Mn3RhH (Ama2) was studied in DFT-r2SCAN, where its maximum local magnetic moment equals 3.35 Bohr magnetons, its μ_0M equals 0.00 T, its absolute spin polarisation at the Fermi level equals 0.00 % and its E(lowest non-FM order) − E(FM) equals -268 meV per magnetic atom.

Within r2SCAN+U, FeAlO3 (C2/m) is found to have a maximum local magnetic moment of 3.99 Bohr magnetons, a μ_0M of 0.00 T and an E(lowest non-FM order) − E(FM) of -17.1 meV per magnetic atom. Experiment gives FeAlO3 (orthorhombic, Pna21) a saturation moment per atom of 0.08 μB (powder, approximate, spontaneous magnetization per Fe).